Calculated properties

DFT-HSE06 gives a complex of S substituting for O and Sc substituting for Hf in m-HfO2 (in its lowest form at each charge) (remark: not checked against measurements) a minimum eigenvalue of the elastic dipole tensor P(q = -1), electron chemical potential at the VBM (positive for a defect that expands the host) of -2.1 eV, a middle eigenvalue of the elastic dipole tensor, charge state -1, E_F at the valence band maximum (positive for lattice expansion) of 11.5 eV and a most positive principal value of the elastic dipole tensor for charge state -1, Fermi level pinned at the VBM (positive for an expansive defect) of 21.9 eV. DFT-r2SCAN gives a complex of N substituting for O and N substituting for O in m-ZrO2 (in its lowest form at each charge) (remark: not checked against measurements) a minimum eigenvalue of the elastic dipole tensor P(q = +4), electron chemical potential at the VBM (positive for a defect that expands the host) of 1.5 eV, a middle eigenvalue of the elastic dipole tensor, charge state +4, E_F at the valence band maximum (positive for lattice expansion) of 11.8 eV and a most positive principal value of the elastic dipole tensor for charge state +4, Fermi level pinned at the VBM (positive for an expansive defect) of 17.4 eV. DFT-HSE06 gives a complex of C substituting for Al and C substituting for O in alpha-Al2O3 (in its lowest form at each charge) (remark: not checked against measurements) a minimum eigenvalue of the elastic dipole tensor P(q = -1), electron chemical potential at the VBM (positive for a defect that expands the host) of 3.2 eV, a middle eigenvalue of the elastic dipole tensor, charge state -1, E_F at the valence band maximum (positive for lattice expansion) of 4.7 eV and a most positive principal value of the elastic dipole tensor for charge state -1, Fermi level pinned at the VBM (positive for an expansive defect) of 8.1 eV. DD-r2SCAN predicts that a complex of Mg substituting for Ga and O substituting for As in GaAs (gallium arsenide) (in its lowest form at each charge) has a minimum eigenvalue of the elastic dipole tensor P(q = -2), electron chemical potential at the VBM (positive for a defect that expands the host) of -11.7 eV, a middle eigenvalue of the elastic dipole tensor, charge state -2, E_F at the valence band maximum (positive for lattice expansion) of -10.7 eV and a most positive principal value of the elastic dipole tensor for charge state -2, Fermi level pinned at the VBM (positive for an expansive defect) of 2.8 eV. DFT-r2SCAN gives a Pd interstitial in rutile GeO2 (in the lowest form on its migration path) (remark: a rival form or path lies close; not checked against measurements) a lowest eigenvalue of the elastic dipole tensor in charge state 0 (positive for lattice expansion) of 26.8 eV, a P_2 (q = 0), elastic dipole tensor eigenvalue with P_1 ≤ P_2 ≤ P_3 (positive for expansion) of 28.4 eV and a maximum eigenvalue of the elastic dipole tensor P_ij for q = 0 (positive = expansive) of 38.7 eV. DFT-HSE06 gives Ga on P's site in zinc-blende GaP [F-43m] (in its lowest form at each charge) (remark: the spin is unsure; not checked against measurements) a lowest eigenvalue of the elastic dipole tensor in charge state 0 (positive for lattice expansion) of 2.6 eV, a P_2 (q = 0), elastic dipole tensor eigenvalue with P_1 ≤ P_2 ≤ P_3 (positive for expansion) of 3.5 eV and a maximum eigenvalue of the elastic dipole tensor P_ij for q = 0 (positive = expansive) of 8.8 eV. DFT-r2SCAN predicts that a Ni interstitial in BN [No. 216] (in the lowest form on its migration path) (remark: not checked against measurements) has a lowest eigenvalue of the elastic dipole tensor in charge state 0 (positive for lattice expansion) of 23.4 eV, a P_2 (q = 0), elastic dipole tensor eigenvalue with P_1 ≤ P_2 ≤ P_3 (positive for expansion) of 45.0 eV and a maximum eigenvalue of the elastic dipole tensor P_ij for q = 0 (positive = expansive) of 45.0 eV. DD-r2SCAN gives a complex of La substituting for Hf and N substituting for O in HfZrO4 (hafnium zirconium oxide) [No. 7] (an ordered alloy, in its lowest form at each charge) (remark: the pair may not be bound; not checked against measurements) a minimum eigenvalue of the elastic dipole tensor P(q = -2), electron chemical potential at the VBM (positive for a defect that expands the host) of 19.2 eV, a middle eigenvalue of the elastic dipole tensor, charge state -2, E_F at the valence band maximum (positive for lattice expansion) of 27.4 eV and a most positive principal value of the elastic dipole tensor for charge state -2, Fermi level pinned at the VBM (positive for an expansive defect) of 33.7 eV. DFT-r2SCAN gives a complex of Mg substituting for Si and an O interstitial in 4H-SiC (in its lowest form at each charge) (remark: not checked against measurements) a lowest eigenvalue of the elastic dipole tensor in charge state 0 (positive for lattice expansion) of 13.6 eV, a P_2 (q = 0), elastic dipole tensor eigenvalue with P_1 ≤ P_2 ≤ P_3 (positive for expansion) of 18.3 eV and a maximum eigenvalue of the elastic dipole tensor P_ij for q = 0 (positive = expansive) of 35.9 eV. DFT-HSE06 gives a Fe interstitial in β-Si3N4 [No. 176] (in its lowest form at each charge) (remark: the supercell may bias an open shell's anisotropy; not checked against measurements) a minimum eigenvalue of the elastic dipole tensor P(q = +2), electron chemical potential at the VBM (positive for a defect that expands the host) of 1.2 eV, a middle eigenvalue of the elastic dipole tensor, charge state +2, E_F at the valence band maximum (positive for lattice expansion) of 3.8 eV and a most positive principal value of the elastic dipole tensor for charge state +2, Fermi level pinned at the VBM (positive for an expansive defect) of 5.1 eV. DFT-r2SCAN gives a complex of C substituting for Si and Mg substituting for Si in alpha-quartz SiO2 [No. 154] (in its lowest form at each charge) (remark: depends on the cell's size; not checked against measurements) a lowest eigenvalue of the elastic dipole tensor in charge state 0 (positive for lattice expansion) of -15.6 eV, a P_2 (q = 0), elastic dipole tensor eigenvalue with P_1 ≤ P_2 ≤ P_3 (positive for expansion) of 3.2 eV and a maximum eigenvalue of the elastic dipole tensor P_ij for q = 0 (positive = expansive) of 9.0 eV. DFT-HSE06 gives a complex of Hf substituting for Al and the N self-interstitial in AlN (aluminum nitride) (in its lowest form at each charge) (remark: not checked against measurements) a minimum eigenvalue of the elastic dipole tensor P(q = +1), electron chemical potential at the VBM (positive for a defect that expands the host) of 19.6 eV, a middle eigenvalue of the elastic dipole tensor, charge state +1, E_F at the valence band maximum (positive for lattice expansion) of 20.9 eV and a most positive principal value of the elastic dipole tensor for charge state +1, Fermi level pinned at the VBM (positive for an expansive defect) of 29.2 eV. DFT-HSE06 gives Ca on Ga's site next to a vacancy of O in beta-Ga2O3 [C2/m] (in its lowest form at each charge) (remark: the supercell may bias an open shell's anisotropy; not checked against measurements) a minimum eigenvalue of the elastic dipole tensor P(q = +2), electron chemical potential at the VBM (positive for a defect that expands the host) of 2.4 eV, a middle eigenvalue of the elastic dipole tensor, charge state +2, E_F at the valence band maximum (positive for lattice expansion) of 7.4 eV and a most positive principal value of the elastic dipole tensor for charge state +2, Fermi level pinned at the VBM (positive for an expansive defect) of 10.8 eV. DD-r2SCAN predicts that Ni substituting for Hf in hafnon (HfSiO4) (in its lowest form at each charge) (remark: the supercell may bias an open shell's anisotropy; not checked against measurements) has a minimum eigenvalue of the elastic dipole tensor P(q = -1), electron chemical potential at the VBM (positive for a defect that expands the host) of -8.8 eV, a middle eigenvalue of the elastic dipole tensor, charge state -1, E_F at the valence band maximum (positive for lattice expansion) of -5.8 eV and a most positive principal value of the elastic dipole tensor for charge state -1, Fermi level pinned at the VBM (positive for an expansive defect) of -0.4 eV. DFT-PBEsol predicts that a complex of substitutional Au and a monovacancy in Pt (in the lowest form on its migration path) (remark: a rival form or path lies close; this method missed its lab check) has an algebraically smallest eigenvalue of P_ij, the elastic dipole tensor (positive if the crystal expands) of -9.0 eV, an intermediate principal elastic dipole component (sign convention: positive = expansive) of -8.4 eV and a largest eigenvalue of the defect force-dipole tensor (positive when the defect expands the lattice) of -8.2 eV. DD-r2SCAN gives Si on C's site next to interstitial C in C [Fd-3m] (in its lowest form at each charge) a lowest eigenvalue of the elastic dipole tensor in charge state 0 (positive for lattice expansion) of 37.6 eV, a P_2 (q = 0), elastic dipole tensor eigenvalue with P_1 ≤ P_2 ≤ P_3 (positive for expansion) of 42.9 eV and a maximum eigenvalue of the elastic dipole tensor P_ij for q = 0 (positive = expansive) of 89.3 eV. HSEsol predicts that Ag substituting for Zn in ZnO (zinc oxide) (in its lowest form at each charge) (remark: not checked against measurements) has a minimum eigenvalue of the elastic dipole tensor P(q = +1), electron chemical potential at the VBM (positive for a defect that expands the host) of 4.7 eV, a middle eigenvalue of the elastic dipole tensor, charge state +1, E_F at the valence band maximum (positive for lattice expansion) of 6.4 eV and a most positive principal value of the elastic dipole tensor for charge state +1, Fermi level pinned at the VBM (positive for an expansive defect) of 11.2 eV. DFT-HSE06 predicts that a complex of Sc substituting for La and a missing La atom in A-La2O3 (in the lowest form on its migration path) (remark: a rival form or path lies close; not checked against measurements) has a minimum eigenvalue of the elastic dipole tensor P(q = -3), electron chemical potential at the VBM (positive for a defect that expands the host) of -0.3 eV, a middle eigenvalue of the elastic dipole tensor, charge state -3, E_F at the valence band maximum (positive for lattice expansion) of 3.2 eV and a most positive principal value of the elastic dipole tensor for charge state -3, Fermi level pinned at the VBM (positive for an expansive defect) of 3.9 eV. DFT-HSE06 predicts that a complex of Mg substituting for Ga and Zn substituting for Ga in GaN (gallium nitride) (in its lowest form at each charge) (remark: not checked against measurements) has a lowest eigenvalue of the elastic dipole tensor in charge state 0 (positive for lattice expansion) of 4.5 eV, a P_2 (q = 0), elastic dipole tensor eigenvalue with P_1 ≤ P_2 ≤ P_3 (positive for expansion) of 4.7 eV and a maximum eigenvalue of the elastic dipole tensor P_ij for q = 0 (positive = expansive) of 9.6 eV. DFT-r2SCAN predicts that Si on Al's site next to Te on As's site in zinc-blende AlAs [F-43m] (in its lowest form at each charge) (remark: not checked against measurements) has a lowest eigenvalue of the elastic dipole tensor in charge state 0 (positive for lattice expansion) of 2.3 eV, a P_2 (q = 0), elastic dipole tensor eigenvalue with P_1 ≤ P_2 ≤ P_3 (positive for expansion) of 2.3 eV and a maximum eigenvalue of the elastic dipole tensor P_ij for q = 0 (positive = expansive) of 7.1 eV.